r²SCAN+rVV10 predicts that Au2RuBr6 (gold ruthenium bromide) [C2/c] has an Au 5d electron count per atom (filled states) of 9.7, a centre of gravity of the occupied Au 5d states with respect to the Fermi energy of -2.77 eV, a Ru 4d electron count per atom (filled states) of 6.6, a centre of gravity of the occupied Ru 4d states with respect to the Fermi energy of -3.08 eV, a Br 4p electron count per atom (filled states) of 5.2 and a centre of gravity of the occupied Br 4p states with respect to the Fermi energy of -3.01 eV.
r²SCAN+U predicts that SrLa2Mn2O7 [I4/mmm] has an O 2p electron count per atom (filled states) of 5.0 and a centre of gravity of the occupied O 2p states with respect to the Fermi energy of -4.24 eV.
r²SCAN predicts that La3Au2Zn intermetallic [P4/mmm] has a La 5d electron count per atom (filled states) of 2.3, a centre of gravity of the occupied La 5d states with respect to the Fermi energy of -2.06 eV, a La 4f electron count per atom (filled states) of 0.2, a centre of gravity of the occupied La 4f states with respect to the Fermi energy of -1.66 eV, an Au 5d electron count per atom (filled states) of 9.6 and a centre of gravity of the occupied Au 5d states with respect to the Fermi energy of -4.83 eV.
r²SCAN+U+rVV10 predicts that FeAlBr6 (iron aluminum bromide) [Cm] has a Fe 3d electron count per atom (filled states) of 5.9, a band center ε_3d − E_VBM of occupied Fe states of -5.48 eV, an Al 3p electron count per atom (filled states) of 1.6, a Br 4p electron count per atom (filled states) of 5.4 and a band center ε_4p − E_VBM of occupied Br states of -1.48 eV.
r²SCAN predicts that Rh3Zn2Si2 [R-3m] has a Rh 4d electron count per atom (filled states) of 8.5, a centre of gravity of the occupied Rh 4d states with respect to the Fermi energy of -3.09 eV, a Zn 3d electron count per atom (filled states) of 10, a centre of gravity of the occupied Zn 3d states with respect to the Fermi energy of -7.14 eV, a Si 3p electron count per atom (filled states) of 2.8 and a centre of gravity of the occupied Si 3p states with respect to the Fermi energy of -4.49 eV.
r²SCAN+rVV10 gives AgTlTeO3 [Iba2] a Tl 6s electron count per atom (filled states) of 1.7, a band center ε_6s − E_VBM of occupied Tl states of -3.30 eV, a Tl 6p electron count per atom (filled states) of 0.8, a band center ε_6p − E_VBM of occupied Tl states of -3.24 eV, an Ag 4d electron count per atom (filled states) of 9.9 and a band center ε_4d − E_VBM of occupied Ag states of -1.69 eV.
r²SCAN predicts that Ce4Fe3B6 (cerium iron boride) [R-3m] has a B 2p electron count per atom (filled states) of 2.4 and a centre of gravity of the occupied B 2p states with respect to the Fermi energy of -4.55 eV.
r²SCAN predicts that Ca4InGa2 intermetallic [R-3m] has a Ga 4p electron count per atom (filled states) of 3.2 and a centre of gravity of the occupied Ga 4p states with respect to the Fermi energy of -1.11 eV.
r²SCAN+U predicts that CsMnPuF6 (cesium manganese plutonium fluoride) [P312] has a Cs 5p electron count per atom (filled states) of 6.0, a band center ε_5p − E_VBM of occupied Cs states of -8.13 eV, a Mn 3d electron count per atom (filled states) of 5.1, a band center ε_3d − E_VBM of occupied Mn states of -2.92 eV, a Pu 6d electron count per atom (filled states) of 0.9 and a band center ε_6d − E_VBM of occupied Pu states of -5.77 eV.
r²SCAN gives cesium-I a Cs 5p electron count per atom (filled states) of 6.0 and a centre of gravity of the occupied Cs 5p states with respect to the Fermi energy of -11.28 eV.
r²SCAN+U+rVV10 predicts that Rb3Cu2VCl9 (rubidium copper vanadium chloride) [P-3m1] has a Cl 3p electron count per atom (filled states) of 5.6 and a centre of gravity of the occupied Cl 3p states with respect to the Fermi energy of -3.35 eV.
r²SCAN gives Pd9AuBi2 [P4/mmm] a Bi 6p electron count per atom (filled states) of 2.9 and a centre of gravity of the occupied Bi 6p states with respect to the Fermi energy of -4.48 eV.
r²SCAN+rVV10 predicts that Cs2NaVS4 (cesium sodium vanadium sulfide) [P21/m] has a Cs 5p electron count per atom (filled states) of 6.0, a band center ε_5p − E_VBM of occupied Cs states of -7.44 eV, a V 3d electron count per atom (filled states) of 3.7, a band center ε_3d − E_VBM of occupied V states of -2.18 eV, a S 3p electron count per atom (filled states) of 4.8 and a band center ε_3p − E_VBM of occupied S states of -1.58 eV.
r²SCAN predicts that LaPd6Sn4 intermetallic [P-6m2] has a Sn 5s electron count per atom (filled states) of 1.4, a centre of gravity of the occupied Sn 5s states with respect to the Fermi energy of -7.97 eV, a Sn 5p electron count per atom (filled states) of 2.6 and a centre of gravity of the occupied Sn 5p states with respect to the Fermi energy of -3.48 eV.
r²SCAN predicts that InHf3F15 (indium hafnium fluoride) [R-3c] has an In 5s electron count per atom (filled states) of 0.4, a band center ε_5s − E_VBM of occupied In states of -4.45 eV, an In 5p electron count per atom (filled states) of 0.5, a band center ε_5p − E_VBM of occupied In states of -2.63 eV, a Hf 5d electron count per atom (filled states) of 1.4 and a band center ε_5d − E_VBM of occupied Hf states of -3.25 eV.
r²SCAN+U predicts that LiGaNpCl6 (lithium gallium neptunium chloride) [P42nm] has a Cl 3p electron count per atom (filled states) of 5.4 and a band center ε_3p − E_VBM of occupied Cl states of -2.66 eV.